Computed values

Task: estimate the HSE06 result for CuNiSb2Sr2 (P-6m2, #187) (+2.4% biaxial strain parallel to (0001), zero out-of-plane strain).
Answer: lowest zone-center optical phonon frequency (negative if imaginary) 57.47 cm^-1

Task: estimate the HSE06 result for Cd3Se4Zn (I-42m, #121).
Answer: lowest zone-center optical phonon frequency (negative if imaginary) 50.15 cm^-1

Task: estimate the SevenNet-0 (machine-learned potential) result for GaZnZr (C2/m, #12).
Answer: lowest zone-center optical phonon frequency (negative if imaginary) 67.26 cm^-1

Task: estimate the MACE-MPA-0+D3(BJ) (machine-learned potential) result for BLi2S4Sc (I-4, #82) (constrained to the Li2AlBS4 lattice).
Answer: lowest zone-center optical phonon frequency (negative if imaginary) 83.98 cm^-1

Task: estimate the r²SCAN result for NiRh5 (P4/mmm, #123) (-1% axial strain in the [001] direction).
Answer: lowest zone-center optical phonon frequency (negative if imaginary) 101.0 cm^-1

Q: What does HSE06 give for Mg2STe (P3m1) (-1% uniaxial strain along [0001])?
A: The lowest zone-center optical phonon frequency (negative if imaginary) is 32.23 cm^-1.

Task: estimate the PBEsol result for CdCu2GeSSe3 (Cm, #8) (at 2 gigapascals).
Answer: lowest zone-center optical phonon frequency (negative if imaginary) 42.41 cm^-1

Task: estimate the PET-OMat-S+D3(BJ) (machine-learned potential) result for Al3Ga5Se7Te (P3m1, #156).
Answer: lowest zone-center optical phonon frequency (negative if imaginary) 11.45 cm^-1